{"compound": "CSnZr2 MAX phase", "system": "Ge-for-Sn substitution (Ge_Sn), 12.5% Ge", "method": "DFT-r2SCAN", "lattice constant a [Å]": 3.371, "cell parameter along the c axis [Å]": 14.57, "average of the 12 shortest interatomic distances from the doping site [Å]": 3.209, "relative change in volume per atom [%]": -0.917}
{"compound": "trigonal GaInN3Sc", "space_group": "P3m1, trigonal", "system": "(11-20) surface plane, 6.3 Å film", "method": "DFT-PBEsol", "electron affinity (EA) [eV]": 4.5}
{"compound": "SrMg2CS", "space_group": "P3m1", "system": "neutral S vacancy, 30-atom cell, from the pure elements", "method": "DFT (LDA)", "remark": "doubtful: it includes the strain energy of another functional's geometry", "formation energy [eV]": 4.4}
{"compound": "rhombohedral Cl6FeGa", "space_group": "R3, rhombohedral", "system": "ultrathin sheet, 2 layers", "method": "DFT (LDA)", "largest single-site spin moment (m_max) [Bohr magnetons]": 3.461}
{"compound": "monoclinic ordered Zr0.5Ti0.5NCl", "space_group": "P2/m, monoclinic", "system": "ultrathin sheet, 2 layers", "method": "HSEsol", "calculated VBM–CBM gap [eV]": 2.0}
{"compound": "orthorhombic ordered Ge0.25Si0.75O2", "space_group": "Pmmm, orthorhombic", "system": "neutral O vacancy (V_O) (site 3 of 4), 36-atom cell", "method": "HSE06@PBE", "calculated widest gap in the density of states around EF [eV]": 4.657, "calculated electronic gap between occupied and empty levels [eV]": 4.657}
{"compound": "BeCdSSe", "space_group": "R3m", "system": "(11-20) surface, 3.9 Å film", "method": "PBE0@PBE", "calculated VBM–CBM gap [eV]": 4.5}
{"compound": "rhombohedral ordered SnS0.5Se0.5", "space_group": "R-3m, rhombohedral", "system": "(11-20) surface plane, 8.3 Å film", "method": "DFT-PBEsol", "average nearest-neighbor distance [Å]": 2.668, "slab thickness d between the centres of the outermost atoms [Å]": 6.352, "smallest interatomic separation [Å]": 2.631}